First-principles data

Formula  Space group  Theory  Absorption cross section per unit volume of a small sphere in water from 400 to 700 nm [μm²/μm³]  Absorption cross section per unit volume of a small sphere in water from 700 to 1350 nm [μm²/μm³]
AuIn$_5$Sr  P4/mmm  r2SCAN meta-GGA  13  3.1
ordered Pd$_3$Ga$_{0.5}$Al$_{0.5}$  Cmmm  r2SCAN meta-GGA  17  4.2
LiS$_6$Ti$_3$  P$\bar{3}$m1  r²SCAN+rVV10  15  3.8
ZrTi  Pmma  r2SCAN meta-GGA  12  3.9
ZrIrGa  Pnma  r2SCAN meta-GGA  13  5.1
Zn4As2P  Fd-3m  r2SCAN meta-GGA  9.3  9.1
Ca$_2$IrPtZn  Imm2  r2SCAN meta-GGA  17  7.1
CaGa$_2$Si$_2$  P$\bar{3}$m1  r2SCAN meta-GGA  7.4  1.8